Calculated properties

Formula; System; Theory; Remark; Arrhenius activation energy of the reaction from the adsorbed state at 250 °C [eV]; log10(A / s⁻¹) for the reaction from the adsorbed state at 250 °C; Common logarithm of the forward reaction rate coefficient (per second, from the adsorbed state) at 250 °C; log k_b (base 10, backward reaction, s⁻¹) at 250 °C; log10 of the site-normalised forward rate (s⁻¹) at 250 °C, reverse step neglected
amorphous HfO2 with 6.7 F per nm²; reaction F* + Hf(NMe2)4 → NMe2* + HfF(NMe2)3 (Hf(NMe2)4 = tetrakis(dimethylamido)hafnium), 1.19 nm² cell, gas at 10 Pa; transition-state theory on r2SCAN+rVV10; "this method missed its lab check on sticking probabilities; crowded by its periodic images; one patch of a glass that a learned potential made; the slab has a lower form"; 0.51; 12.4; 7.5; 10.1; 4.1